Computed values

wolframite-type ScTaO4 (P2/c) / PET-OMAD-S (machine-learned potential) / K_0: 176 GPa
zinc blende ZnS (F-43m) / DFT-PBEsol / K_0: 80 GPa; vs expt.: bulk modulus 77.6 GPa (zincblende)
tetragonal WTaMo2N2 (P4mm) / PET-OMat-S (machine-learned potential) / K_0: 308 GPa
L21 AlCu2Sc / DFT-PBEsol / K_0: 118 GPa
cubic Al3Zr / PET-OMat-S (machine-learned potential) / K_0: 105 GPa
zinc blende BP, +0.75% [111] uniaxial strain / DFT-PBEsol / K_0: 166 GPa; vs expt.: unstrained BP (F-43m): bulk modulus 172 GPa
Cd2STe (P-4m2) / DFT-PBEsol / K_0: 50 GPa
ZrTiN2 (R-3m) / DFT-PBEsol / K_0: 275 GPa
CaCAs2 (R-3m) / PET-OMat-S (machine-learned potential) / K_0: 26 GPa
orthorhombic Ru4YLaSi4 (Cmmm) / DFT-PBEsol / K_0: 151 GPa
TaW7 (Im-3m) / DFT-PBEsol / K_0: 310 GPa
cubic ScY3Sb4 (Pm-3m) / PET-OMAD-S (machine-learned potential) / K_0: 61 GPa